DFT results

BaSrCuO3 (C2/c) was studied in MACE-MPA-0 (machine-learned potential), where its transverse speed of sound in a polycrystal equals 2.847 km/s and its elastic Debye temperature equals 372.5 K.

Within r2SCAN+SOC, Zr_La in La₂Cu₂O₅ (Pbam) (1 in 8) is found to have a density of states within about 0.4 eV of the Fermi level of 0.257 states/eV per atom.

Within r²SCAN, a neutral Cu-on-Al antisite (8-fold site) in SrCu2Al3 (Cmcm) (24-atom cell) is found to have a mean outward shift of the defect site's first shell of neighbours of -0.035 Å and a largest shift of a host atom of 0.103 Å.

Within HSE, Li₄Sr₄As₃P (Pm) (remark: doubtful: it includes the strain energy of another functional's geometry) is found to have an energy of mixing from LiSrAs and LiSrP in the Pnma structure of 2.076 meV/atom.

Within OFR2, SrCaY4O8 (F-43m) is found to have a hole mass (harmonic mean over directions) of 1.596 m_e and an energy of mixing from SrY2O4 and CaY2O4 in the Fd-3m structure of 2.328 meV/atom.

Within MACE-MPA-0 (machine-learned potential), TaCo₆Al₅(010) surface (Cmmm) (18.3 Å film) is found to have a surface energy of 1.84 J/m2.

I_Se (site 1 of 2) in LaIr₄Se₈ (R3̄m) (1 in 16) was studied in GGA-PBEsol, where its density of states within about 0.4 eV of the Fermi level equals 0.305 states/eV per atom.

Cu₅Zn₂Al(100) surface (I4/mmm) (7.4 Å film) was studied in LDA, where its work function equals 4.31 eV.

Within r²SCAN, Ti₆ZnTe₂ (P6̄2m) is found to have a formation energy of -0.43 eV/atom.

LaPd₂Sn₂(010) surface (C2/m) (10.2 Å film) was studied in r2SCAN+SOC, where its density of states within about 0.2 eV of the Fermi level equals 0.559 states/eV per atom.

PdAu₅Cu₈ (Cmmm) was studied in r²SCAN, where its formation energy equals -0.04 eV/atom.

Within r2SCAN+rVV10, WMo2O6 (P42/mnm) is found to have a volume of 10.9 Å³/atom.